Relaxed structures from a DFT study of Pd on Ru's site at the basal ⟨a⟩ edge dislocation in Ru (P63/mmc)

They can include metastable forms and reference structures, such as a clean host or a free molecule. Learned potentials proposed many of the starting structures, and made any amorphous part.

The defect in the dipole's cell (PdRu743), relaxed in PBEsol with the first 504 atoms held:
744
Lattice="41.8698 0 0 0.0729 25.5336 2.3305 0 0 9.3219" pbc="T T T"
Ru 9.901 5.577 0.554
Ru 4.471 1.298 0.74
Ru 15.733 1.311 0.733
Ru 7.262 1.406 0.698
Ru 10.095 1.443 0.69
Ru 12.938 1.419 0.696
Ru 4.173 5.471 0.749
Ru 16.022 5.474 0.738
Ru 7.103 5.578 0.681
Ru 13.245 5.621 0.669
Ru 35.215 0.752 0.82
Ru 37.989 0.869 0.803
Ru 40.768 1.008 0.784
Ru 1.676 1.15 0.764
Ru 18.534 1.159 0.763
Ru 29.698 4.915 0.788
Ru 32.416 4.92 0.789
Ru 26.981 4.971 0.786
Ru 35.134 4.976 0.785
Ru 24.264 5.072 0.781
Ru 37.849 5.077 0.781
Ru 21.541 5.201 0.775
Ru 40.57 5.202 0.775
Ru 1.43 5.335 0.768
Ru 18.815 5.339 0.767
Ru 8.628 3.496 1.405
Ru 11.547 3.532 1.365
Ru 0.19 3.17 1.537
Ru 20.036 3.173 1.536
Ru 2.963 3.311 1.514
Ru 17.249 3.324 1.504
Ru 5.788 3.47 1.456
Ru 14.428 3.473 1.461
Ru 31.063 7.032 1.546
Ru 25.691 7.139 1.548
Ru 28.376 7.061 1.546
Ru 33.751 7.065 1.547
Ru 36.436 7.144 1.549
Ru 36.339 11.405 1.531
Ru 38.963 11.541 1.546
Ru 38.817 15.85 1.534
Ru 28.304 2.821 1.577
Ru 31.051 2.791 1.58
Ru 33.801 2.825 1.576
Ru 25.554 2.906 1.566
Ru 36.548 2.911 1.566
Ru 22.799 3.031 1.552
Ru 39.3 3.033 1.553
Ru 23.013 7.254 1.551
Ru 39.115 7.257 1.551
Ru 20.35 7.39 1.56
Ru 41.782 7.389 1.557
Ru 2.553 7.53 1.575
Ru 17.712 7.539 1.58
Ru 5.15 7.698 1.622
Ru 15.136 7.723 1.636
Ru 41.578 11.687 1.561
Ru 2.316 11.837 1.58
Ru 17.971 11.848 1.583
Ru 4.92 11.984 1.602
Ru 15.368 11.998 1.605
Ru 7.533 12.089 1.621
Ru 10.146 12.115 1.636
Ru 12.755 12.094 1.623
Ru 41.43 16 1.55
Ru 2.19 16.139 1.56
Ru 4.835 16.262 1.568
Ru 7.493 16.35 1.574
Ru 15.468 16.273 1.569
Ru 10.153 16.38 1.577
Ru 12.812 16.356 1.575
Ru 7.663 7.888 1.708
Ru 12.62 7.874 1.74
Ru 10.159 7.818 1.769
Ru 11.422 5.6 2.842
Ru 8.68 5.588 2.918
Ru 8.665 1.425 3.028
Ru 11.523 1.447 3.008
Ru 14.332 1.374 3.049
Ru 5.598 5.536 3.048
Ru 36.601 0.806 3.144
Ru 39.378 0.937 3.123
Ru 0.287 1.079 3.105
Ru 19.927 1.083 3.104
Ru 3.072 1.224 3.084
Ru 17.135 1.235 3.081
Ru 5.876 1.366 3.051
Ru 28.34 4.937 3.118
Ru 31.057 4.91 3.119
Ru 33.775 4.941 3.117
Ru 25.622 5.018 3.114
Ru 36.492 5.023 3.114
Ru 22.904 5.135 3.109
Ru 39.209 5.138 3.109
Ru 0.062 5.268 3.103
Ru 20.179 5.269 3.102
Ru 2.804 5.402 3.094
Ru 17.424 5.408 3.087
Ru 14.637 5.551 3.055
Ru 33.728 9.185 3.083
Ru 36.386 9.271 3.089
Ru 39.031 9.393 3.096
Ru 20.483 9.535 3.108
Ru 41.662 9.532 3.106
Ru 2.405 9.682 3.123
Ru 17.877 9.694 3.126
Ru 38.906 13.695 3.076
Ru 41.514 13.845 3.095
Ru 2.259 13.991 3.11
Ru 4.883 14.128 3.126
Ru 15.413 14.139 3.127
Ru 7.516 14.218 3.138
Ru 12.781 14.225 3.141
Ru 10.149 14.255 3.145
Ru 38.666 18.003 3.083
Ru 41.309 18.143 3.099
Ru 2.106 18.274 3.105
Ru 4.784 18.389 3.108
Ru 15.529 18.399 3.109
Ru 7.47 18.469 3.11
Ru 10.157 18.503 3.111
Ru 12.845 18.476 3.11
Ru 38.25 22.219 3.148
Ru 41.029 22.362 3.119
Ru 1.918 22.499 3.104
Ru 4.67 22.621 3.091
Ru 15.664 22.633 3.09
Ru 7.418 22.709 3.08
Ru 10.166 22.745 3.076
Ru 12.916 22.717 3.08
Ru 33.83 0.711 3.159
Ru 4.992 9.849 3.151
Ru 15.295 9.866 3.158
Ru 7.577 9.971 3.202
Ru 10.145 9.992 3.228
Ru 12.716 9.982 3.209
Ru 10.095 3.496 3.707
Ru 12.965 3.523 3.729
Ru 4.374 3.387 3.818
Ru 15.847 3.402 3.819
Ru 7.219 3.535 3.766
Ru 6.004 24.78 3.836
Ru 14.339 24.794 3.835
Ru 8.776 24.852 3.818
Ru 11.563 24.857 3.816
Ru 29.679 2.797 3.911
Ru 32.426 2.8 3.909
Ru 35.174 2.863 3.902
Ru 24.178 2.965 3.89
Ru 37.924 2.969 3.89
Ru 21.42 3.101 3.875
Ru 40.679 3.101 3.876
Ru 1.574 3.241 3.858
Ru 18.645 3.248 3.851
Ru 29.719 7.038 3.877
Ru 32.407 7.041 3.877
Ru 27.032 7.095 3.877
Ru 35.094 7.098 3.878
Ru 24.351 7.192 3.88
Ru 37.776 7.198 3.88
Ru 21.679 7.32 3.885
Ru 40.451 7.322 3.884
Ru 1.236 7.458 3.894
Ru 19.028 7.463 3.896
Ru 3.858 7.61 3.922
Ru 16.419 7.627 3.931
Ru 37.652 11.47 3.869
Ru 40.271 11.614 3.884
Ru 1.012 11.762 3.901
Ru 3.618 11.914 3.922
Ru 16.671 11.926 3.925
Ru 6.225 12.043 3.942
Ru 14.065 12.057 3.946
Ru 40.121 15.926 3.873
Ru 0.873 16.07 3.886
Ru 3.511 16.205 3.895
Ru 16.792 16.215 3.895
Ru 6.163 16.311 3.901
Ru 14.141 16.321 3.902
Ru 8.823 16.374 3.906
Ru 11.482 16.376 3.906
Ru 39.795 20.197 3.889
Ru 0.649 20.329 3.881
Ru 3.369 20.455 3.876
Ru 16.955 20.466 3.876
Ru 6.086 20.557 3.871
Ru 8.803 20.618 3.868
Ru 11.521 20.618 3.868
Ru 14.239 20.567 3.871
Ru 36.747 24.236 3.919
Ru 39.541 24.381 3.892
Ru 0.451 24.524 3.873
Ru 3.228 24.663 3.855
Ru 17.116 24.674 3.852
Ru 6.408 7.809 3.983
Ru 13.884 7.835 4.021
Ru 8.841 12.116 3.961
Ru 11.449 12.112 3.962
Ru 8.9 7.882 4.086
Ru 11.399 7.853 4.086
Ru 10.269 5.571 5.209
Ru 13.051 5.58 5.301
Ru 40.768 1.008 5.445
Ru 1.677 1.151 5.426
Ru 18.533 1.158 5.423
Ru 4.471 1.296 5.399
Ru 15.732 1.314 5.398
Ru 7.263 1.408 5.362
Ru 10.099 1.441 5.35
Ru 12.938 1.415 5.354
Ru 29.699 4.918 5.45
Ru 32.417 4.917 5.449
Ru 26.981 4.971 5.446
Ru 35.133 4.976 5.447
Ru 24.264 5.072 5.442
Ru 37.85 5.078 5.442
Ru 21.542 5.2 5.436
Ru 40.57 5.203 5.437
Ru 1.424 5.335 5.429
Ru 18.805 5.34 5.428
Ru 4.2 5.466 5.408
Ru 16.055 5.485 5.403
Ru 6.974 5.611 5.356
Ru 35.058 9.222 5.416
Ru 37.711 9.328 5.423
Ru 40.349 9.462 5.431
Ru 1.101 9.605 5.444
Ru 19.177 9.613 5.447
Ru 37.604 13.618 5.395
Ru 40.21 13.77 5.416
Ru 0.951 13.918 5.433
Ru 3.57 14.062 5.449
Ru 39.986 18.074 5.423
Ru 0.77 18.21 5.434
Ru 3.444 18.335 5.437
Ru 6.126 18.435 5.439
Ru 14.188 18.442 5.44
Ru 8.813 18.493 5.441
Ru 11.502 18.498 5.441
Ru 0.54 22.431 5.442
Ru 3.295 22.563 5.428
Ru 17.041 22.574 5.428
Ru 6.044 22.671 5.416
Ru 8.793 22.734 5.408
Ru 11.54 22.739 5.406
Ru 14.29 22.681 5.415
Ru 35.215 0.753 5.481
Ru 37.99 0.869 5.463
Ru 3.703 9.761 5.466
Ru 16.585 9.782 5.469
Ru 6.28 9.925 5.505
Ru 14.003 9.938 5.516
Ru 16.725 14.076 5.45
Ru 6.198 14.183 5.463
Ru 8.833 14.246 5.474
Ru 14.098 14.19 5.466
Ru 11.465 14.251 5.474
Ru 39.644 22.291 5.46
Ru 8.864 9.995 5.552
Ru 11.425 9.997 5.553
Ru 8.654 3.524 6.037
Ru 5.778 3.46 6.131
Ru 11.563 3.492 6.06
Ru 14.411 3.491 6.104
Ru 10.173 24.868 6.145
Ru 28.303 2.821 6.237
Ru 31.052 2.791 6.241
Ru 33.8 2.825 6.238
Ru 25.555 2.905 6.227
Ru 36.549 2.911 6.227
Ru 22.8 3.03 6.213
Ru 39.301 3.033 6.214
Ru 0.189 3.17 6.199
Ru 20.034 3.174 6.195
Ru 2.968 3.313 6.171
Ru 17.253 3.323 6.17
Ru 31.063 7.032 6.207
Ru 25.691 7.139 6.209
Ru 28.375 7.061 6.207
Ru 33.75 7.065 6.208
Ru 36.436 7.144 6.209
Ru 23.013 7.254 6.212
Ru 39.115 7.258 6.212
Ru 20.35 7.39 6.219
Ru 41.782 7.389 6.219
Ru 2.556 7.528 6.234
Ru 17.717 7.541 6.242
Ru 36.338 11.404 6.192
Ru 38.963 11.541 6.207
Ru 41.578 11.687 6.222
Ru 2.316 11.837 6.241
Ru 17.971 11.849 6.244
Ru 38.818 15.85 6.194
Ru 41.43 15.999 6.211
Ru 2.19 16.139 6.221
Ru 4.835 16.262 6.229
Ru 7.493 16.349 6.235
Ru 15.468 16.273 6.23
Ru 10.152 16.38 6.238
Ru 12.812 16.356 6.235
Ru 38.414 20.13 6.224
Ru 41.158 20.264 6.215
Ru 2.01 20.394 6.209
Ru 4.727 20.509 6.204
Ru 15.597 20.52 6.204
Ru 7.445 20.594 6.2
Ru 10.162 20.626 6.198
Ru 12.879 20.6 6.2
Ru 38.146 24.308 6.234
Ru 40.931 24.453 6.213
Ru 1.84 24.595 6.194
Ru 18.507 24.604 6.193
Ru 4.617 24.726 6.174
Ru 15.727 24.736 6.174
Ru 7.388 24.823 6.159
Ru 12.949 24.831 6.153
Ru 5.148 7.696 6.282
Ru 15.139 7.734 6.302
Ru 4.92 11.984 6.263
Ru 15.369 11.998 6.266
Ru 7.533 12.088 6.28
Ru 10.145 12.115 6.297
Ru 12.755 12.094 6.286
Ru 10.139 7.82 6.431
Ru 7.669 7.877 6.381
Ru 12.633 7.89 6.387
Ru 8.727 5.606 7.514
Ru 11.46 5.591 7.553
Ru 3.073 1.223 7.745
Ru 17.135 1.237 7.741
Ru 5.872 1.363 7.715
Ru 8.673 1.441 7.674
Ru 11.529 1.432 7.689
Ru 14.325 1.382 7.705
Ru 5.578 5.539 7.727
Ru 14.614 5.551 7.693
Ru 33.728 9.184 7.744
Ru 38.906 13.695 7.737
Ru 38.669 18.001 7.742
Ru 7.418 22.709 7.742
Ru 10.167 22.744 7.737
Ru 12.915 22.716 7.74
Ru 33.826 0.711 7.824
Ru 36.601 0.808 7.803
Ru 39.378 0.937 7.785
Ru 0.286 1.079 7.766
Ru 19.926 1.083 7.765
Ru 28.34 4.937 7.779
Ru 31.057 4.91 7.78
Ru 33.775 4.941 7.779
Ru 25.622 5.018 7.775
Ru 36.492 5.023 7.775
Ru 22.904 5.135 7.77
Ru 39.209 5.138 7.77
Ru 0.06 5.268 7.764
Ru 20.178 5.269 7.763
Ru 2.807 5.401 7.752
Ru 17.427 5.41 7.752
Ru 36.386 9.271 7.75
Ru 39.031 9.393 7.757
Ru 20.483 9.535 7.768
Ru 41.662 9.532 7.768
Ru 2.405 9.682 7.783
Ru 17.878 9.694 7.788
Ru 4.992 9.846 7.812
Ru 15.296 9.871 7.82
Ru 41.515 13.844 7.756
Ru 2.259 13.991 7.771
Ru 4.883 14.127 7.786
Ru 15.413 14.14 7.789
Ru 7.516 14.219 7.8
Ru 12.781 14.225 7.801
Ru 10.149 14.255 7.806
Ru 41.309 18.143 7.761
Ru 2.105 18.275 7.767
Ru 4.785 18.389 7.769
Ru 15.53 18.399 7.77
Ru 7.469 18.47 7.771
Ru 10.158 18.503 7.772
Ru 12.845 18.476 7.771
Ru 38.255 22.221 7.804
Ru 41.028 22.362 7.781
Ru 1.919 22.499 7.765
Ru 4.671 22.622 7.751
Ru 15.664 22.633 7.752
Ru 7.572 9.978 7.861
Ru 10.147 9.992 7.889
Ru 12.711 9.979 7.872
Ru 7.233 3.523 8.403
Ru 10.09 3.501 8.373
Ru 12.978 3.547 8.415
Ru 21.419 3.101 8.536
Ru 40.678 3.101 8.538
Ru 1.576 3.241 8.517
Ru 18.647 3.249 8.515
Ru 4.365 3.387 8.488
Ru 15.836 3.402 8.469
Ru 29.719 7.039 8.538
Ru 32.407 7.04 8.538
Ru 27.032 7.094 8.539
Ru 35.094 7.1 8.539
Ru 24.351 7.193 8.541
Ru 37.776 7.197 8.541
Ru 21.679 7.32 8.545
Ru 40.451 7.322 8.545
Ru 37.652 11.469 8.53
Ru 40.271 11.614 8.545
Ru 40.12 15.926 8.534
Ru 0.873 16.071 8.547
Ru 39.789 20.197 8.549
Ru 0.649 20.33 8.542
Ru 3.37 20.455 8.537
Ru 16.956 20.466 8.537
Ru 6.086 20.557 8.532
Ru 8.803 20.615 8.529
Ru 11.521 20.622 8.529
Ru 14.238 20.566 8.532
Ru 0.45 24.524 8.534
Ru 3.229 24.663 8.515
Ru 17.116 24.675 8.513
Ru 6.003 24.781 8.498
Ru 8.778 24.85 8.479
Ru 14.338 24.793 8.495
Ru 11.565 24.858 8.479
Ru 29.678 2.797 8.571
Ru 32.425 2.8 8.572
Ru 35.175 2.863 8.563
Ru 24.178 2.964 8.551
Ru 37.923 2.969 8.551
Ru 1.237 7.458 8.554
Ru 19.03 7.463 8.559
Ru 3.858 7.607 8.583
Ru 16.42 7.631 8.595
Ru 1.012 11.762 8.562
Ru 3.618 11.912 8.583
Ru 16.671 11.928 8.587
Ru 6.224 12.047 8.604
Ru 8.841 12.112 8.62
Ru 11.449 12.118 8.625
Ru 14.064 12.053 8.607
Ru 3.511 16.204 8.556
Ru 16.792 16.216 8.557
Ru 6.163 16.312 8.562
Ru 14.141 16.32 8.564
Ru 8.823 16.373 8.567
Ru 11.483 16.377 8.567
Ru 36.747 24.234 8.578
Ru 39.541 24.382 8.554
Ru 6.411 7.811 8.66
Ru 13.888 7.837 8.66
Ru 8.905 7.877 8.739
Ru 11.405 7.865 8.753
Ru 35.058 9.221 10.077
Ru 37.71 9.328 10.084
Ru 40.349 9.461 10.092
Ru 1.102 9.605 10.105
Ru 19.177 9.613 10.107
Ru 3.701 9.763 10.126
Ru 16.581 9.779 10.133
Ru 37.604 13.62 10.057
Ru 40.21 13.77 10.077
Ru 0.951 13.918 10.094
Ru 3.57 14.063 10.11
Ru 16.725 14.075 10.112
Ru 6.198 14.181 10.124
Ru 8.833 14.248 10.134
Ru 11.465 14.249 10.136
Ru 14.098 14.192 10.126
Ru 39.985 18.074 10.086
Ru 0.77 18.21 10.094
Ru 3.444 18.335 10.098
Ru 6.126 18.434 10.101
Ru 14.188 18.444 10.101
Ru 8.813 18.495 10.102
Ru 11.502 18.497 10.102
Ru 39.642 22.291 10.123
Ru 0.54 22.431 10.102
Ru 3.295 22.563 10.089
Ru 17.041 22.575 10.089
Ru 6.044 22.671 10.077
Ru 8.793 22.735 10.068
Ru 11.541 22.739 10.069
Ru 14.289 22.68 10.076
Ru 6.283 9.923 10.167
Ru 14.004 9.938 10.177
Ru 8.863 10.001 10.21
Ru 11.424 9.991 10.218
Ru 4.617 24.724 10.837
Ru 15.725 24.739 10.833
Ru 7.392 24.823 10.816
Ru 12.953 24.833 10.817
Ru 10.167 24.869 10.807
Ru 38.411 20.131 10.888
Ru 41.159 20.264 10.876
Ru 2.01 20.394 10.87
Ru 4.728 20.509 10.865
Ru 15.597 20.52 10.865
Ru 7.445 20.593 10.861
Ru 10.162 20.626 10.859
Ru 12.88 20.6 10.861
Ru 38.145 24.309 10.896
Ru 40.932 24.453 10.874
Ru 1.84 24.595 10.855
Ru 18.506 24.604 10.854
Ru 26.88 0.746 0.823
Ru 29.654 0.68 0.839
Ru 32.441 0.685 0.839
Ru 24.102 0.865 0.804
Ru 21.32 1.009 0.784
Ru 28.507 15.537 1.447
Ru 31.072 15.542 1.429
Ru 28.439 11.309 1.516
Ru 31.072 11.279 1.511
Ru 33.705 11.315 1.518
Ru 25.807 11.396 1.53
Ru 23.185 11.535 1.545
Ru 25.924 15.641 1.508
Ru 33.648 15.555 1.457
Ru 36.229 15.685 1.506
Ru 23.341 15.838 1.531
Ru 20.737 16.004 1.549
Ru 20.575 11.69 1.563
Ru 18.111 16.149 1.562
Ru 28.592 17.645 2.946
Ru 31.083 17.713 2.88
Ru 33.552 17.655 2.941
Ru 28.467 13.439 3.031
Ru 31.077 13.42 3.021
Ru 33.688 13.445 3.038
Ru 26.073 17.818 3.039
Ru 36.072 17.836 3.034
Ru 25.492 0.802 3.144
Ru 22.712 0.935 3.125
Ru 28.408 9.179 3.082
Ru 31.068 9.155 3.08
Ru 25.753 9.262 3.087
Ru 23.109 9.387 3.096
Ru 25.849 13.532 3.053
Ru 36.301 13.549 3.055
Ru 23.247 13.69 3.073
Ru 20.644 13.847 3.094
Ru 18.034 14.001 3.112
Ru 23.499 17.994 3.071
Ru 20.87 18.149 3.1
Ru 18.208 18.285 3.106
Ru 23.966 22.216 3.148
Ru 21.186 22.364 3.124
Ru 18.419 22.508 3.105
Ru 28.27 0.707 3.164
Ru 31.047 0.669 3.172
Ru 26.804 22.054 3.219
Ru 35.44 22.074 3.188
Ru 29.662 22.042 3.258
Ru 32.563 22.009 3.278
Ru 29.756 11.283 3.843
Ru 32.387 11.289 3.844
Ru 29.796 15.538 3.765
Ru 32.357 15.539 3.768
Ru 27.215 15.599 3.796
Ru 34.941 15.608 3.813
Ru 24.635 15.755 3.849
Ru 26.929 2.858 3.902
Ru 27.122 11.351 3.852
Ru 35.023 11.35 3.855
Ru 24.494 11.459 3.868
Ru 21.879 11.612 3.884
Ru 19.272 11.769 3.903
Ru 37.519 15.771 3.852
Ru 22.042 15.925 3.874
Ru 19.426 16.078 3.887
Ru 25.162 20.06 3.917
Ru 37.019 20.066 3.91
Ru 22.415 20.198 3.892
Ru 19.678 20.338 3.882
Ru 25.485 24.226 3.921
Ru 22.685 24.38 3.896
Ru 19.9 24.529 3.872
Ru 34.238 19.926 3.963
Ru 28.158 19.957 4.002
Ru 28.284 24.121 3.965
Ru 31.121 24.096 3.968
Ru 33.954 24.125 3.956
Ru 30.961 19.963 4.107
Ru 29.813 17.679 5.233
Ru 32.317 17.651 5.235
Ru 27.332 17.698 5.3
Ru 34.811 17.724 5.331
Ru 21.32 1.008 5.446
Ru 27.08 9.216 5.415
Ru 29.738 9.161 5.411
Ru 32.398 9.161 5.412
Ru 24.429 9.323 5.422
Ru 21.794 9.459 5.431
Ru 29.77 13.424 5.355
Ru 32.379 13.418 5.358
Ru 27.156 13.482 5.37
Ru 34.996 13.49 5.376
Ru 24.549 13.609 5.392
Ru 21.947 13.768 5.415
Ru 19.34 13.925 5.434
Ru 24.808 17.909 5.377
Ru 37.363 17.922 5.396
Ru 22.193 18.074 5.423
Ru 19.542 18.218 5.433
Ru 16.869 18.346 5.438
Ru 19.8 22.438 5.443
Ru 26.88 0.746 5.482
Ru 29.656 0.68 5.501
Ru 32.443 0.684 5.499
Ru 24.103 0.864 5.466
Ru 25.375 22.136 5.501
Ru 36.844 22.145 5.5
Ru 22.575 22.289 5.468
Ru 28.258 22.01 5.587
Ru 31.128 22.04 5.608
Ru 34.001 22 5.553
Ru 31.074 15.541 6.09
Ru 28.505 15.554 6.112
Ru 33.644 15.562 6.115
Ru 28.44 11.309 6.176
Ru 31.071 11.28 6.173
Ru 33.706 11.316 6.179
Ru 25.808 11.398 6.189
Ru 23.185 11.534 6.207
Ru 20.575 11.691 6.224
Ru 25.924 15.664 6.155
Ru 36.229 15.684 6.167
Ru 23.344 15.842 6.193
Ru 20.738 16.004 6.211
Ru 18.111 16.15 6.222
Ru 23.802 20.128 6.233
Ru 21.042 20.269 6.217
Ru 18.316 20.404 6.209
Ru 24.084 24.301 6.24
Ru 21.292 24.455 6.214
Ru 26.584 19.986 6.264
Ru 35.622 19.995 6.27
Ru 29.698 24.09 6.308
Ru 32.554 24.11 6.291
Ru 26.889 24.163 6.269
Ru 35.343 24.167 6.268
Ru 32.549 19.948 6.395
Ru 29.822 19.935 6.473
Ru 33.558 17.647 7.607
Ru 28.602 17.691 7.556
Ru 31.065 17.704 7.558
Ru 28.409 9.179 7.743
Ru 31.067 9.156 7.741
Ru 25.752 9.263 7.748
Ru 28.465 13.439 7.693
Ru 31.073 13.422 7.684
Ru 33.688 13.444 7.696
Ru 25.852 13.536 7.709
Ru 36.301 13.549 7.716
Ru 23.249 13.689 7.736
Ru 26.074 17.792 7.655
Ru 36.072 17.833 7.697
Ru 23.508 17.997 7.747
Ru 28.267 0.704 7.823
Ru 31.052 0.67 7.833
Ru 25.494 0.801 7.807
Ru 22.712 0.935 7.785
Ru 23.109 9.388 7.757
Ru 20.645 13.848 7.755
Ru 18.034 14.002 7.773
Ru 20.871 18.147 7.759
Ru 18.208 18.284 7.767
Ru 23.978 22.208 7.819
Ru 21.184 22.365 7.783
Ru 18.421 22.508 7.766
Ru 29.677 22.009 7.946
Ru 32.589 22.038 7.913
Ru 26.793 22.065 7.853
Ru 35.43 22.062 7.861
Ru 32.358 15.531 8.429
Ru 29.787 15.553 8.42
Ru 27.123 11.344 8.511
Ru 29.756 11.293 8.502
Ru 32.387 11.286 8.505
Ru 35.023 11.352 8.515
Ru 24.495 11.466 8.528
Ru 21.88 11.611 8.545
Ru 27.22 15.577 8.457
Ru 34.937 15.611 8.474
Ru 24.641 15.754 8.509
Ru 37.521 15.768 8.514
Ru 22.044 15.923 8.532
Ru 19.427 16.078 8.548
Ru 19.68 20.337 8.544
Ru 19.9 24.53 8.534
Ru 26.929 2.858 8.563
Ru 19.272 11.769 8.564
Ru 25.212 20.049 8.583
Ru 28.022 19.964 8.639
Ru 34.114 19.956 8.639
Ru 37.045 20.062 8.569
Ru 22.408 20.199 8.552
Ru 28.282 24.121 8.621
Ru 31.126 24.093 8.63
Ru 33.956 24.129 8.62
Ru 25.486 24.226 8.585
Ru 22.687 24.377 8.555
Ru 31.294 19.962 8.755
Ru 29.845 17.666 9.895
Ru 32.31 17.652 9.896
Ru 29.771 13.414 10.018
Ru 32.379 13.422 10.019
Ru 27.155 13.481 10.031
Ru 34.997 13.486 10.036
Pd 27.326 17.743 9.962
Ru 34.814 17.724 9.986
Ru 27.08 9.223 10.075
Ru 29.738 9.158 10.072
Ru 32.398 9.162 10.073
Ru 24.429 9.319 10.083
Ru 21.793 9.46 10.093
Ru 24.546 13.604 10.055
Ru 21.947 13.768 10.076
Ru 19.34 13.926 10.095
Ru 24.779 17.889 10.053
Ru 37.362 17.924 10.055
Ru 22.199 18.076 10.081
Ru 19.537 18.218 10.095
Ru 16.87 18.346 10.1
Ru 22.574 22.289 10.126
Ru 19.8 22.438 10.105
Ru 28.251 22.003 10.231
Ru 33.986 22.012 10.236
Ru 25.384 22.135 10.171
Ru 36.853 22.145 10.153
Ru 31.132 22.032 10.269
Ru 35.635 19.997 10.914
Ru 23.799 20.128 10.888
Ru 21.043 20.268 10.877
Ru 18.316 20.404 10.871
Ru 26.893 24.16 10.935
Ru 35.347 24.17 10.926
Ru 24.084 24.303 10.898
Ru 21.293 24.455 10.875
Ru 26.619 20.025 10.96
Ru 29.697 24.106 10.953
Ru 32.546 24.095 10.966
Ru 29.755 19.941 11.081
Ru 32.518 19.928 11.113
